First-principles data

formula, space group, system, theory, remark, result, experiment
Sr2Au4Al3Ge, P-4m2, -, r²SCAN+SOC, -, density of states within about 0.4 eV of the Fermi energy 0.393 states/eV per atom, -
Co2Ge, Pnma, "(1 0 0) facet, 4.9 Å slab", MACE-MPA-0 (machine-learned potential), -, surface energy σ 1.44 J/m², -
Ta3TeI7, P6_3mc, "two-dimensional structure, 1 monolayer", optB88-vdW, doubtful, electron effective mass 1.88 m_e, -
Sr3Rh4Zn2, -, "(001)-oriented film, slab thickness of about 8 Å, indexed in the ordered cell, Rh atoms nearest the surface replaced with Ir", PBEsol, doubtful, density of states within about 0.2 eV of the Fermi energy 1.059 states/eV per atom, -
Mg6Sn5Bi, C2/m, "Ge at the Sn position (Ge_Sn) (site 3 of 3), 1/10 substitution", optB86b-vdW, -, density of states within about 0.4 eV of the Fermi energy 0.416 states/eV per atom, -
Hf3Zr3CN3, Cm, "vanadium at the Hf position (next to 3 N), 1/9 substitution", HSE06, -, substitution energy 1.32 eV, -
MnFeCo2, I-4m2, -, HSE06, doubtful: the cell isn't fully relaxed, density of states within about 0.4 eV of the Fermi energy 0.382 states/eV per atom; spin polarization near the Fermi level -40.01 %; largest on-site spin moment 3.869 μ_B, -
Be3ZnCd2Se3Te3, P31m, "(10-10) surface, 12.2 Å film", HSE06, -, computed Eg 2.68 eV, -
MgTe, P4_2/mnm, "(1 0 0) facet, 15.5 Å slab", revTPSS, -, computed Eg 2.62 eV, bulk MgTe (phase not stated): band gap = 3.49 eV
Mg5Zn, R32, "neutral Mg antisite on the Zn site (Mg_Zn), 48-atom host supercell", PBEsol, doubtful, density of states within about 0.4 eV of the Fermi energy 0.340 states/eV per atom, -
CoNiCu, P4/nmm, "(1 0 0) facet, 3.7 Å slab", r2SCAN, -, density of states within about 0.2 eV of the Fermi energy 0.732 states/eV per atom; spin polarization near the Fermi level -57.26 %; largest on-site spin moment 2.061 μ_B, -
TiSiC2, R3m, "V substituting for Ti (site 2 of 2), 1 in 8", r2SCAN, -, a-axis length 3.175 Å; c-axis lattice parameter 31.89 Å; mean distance between the dopant and its 4 nearest neighbours 1.927 Å; volume change per atom -0.937 %, -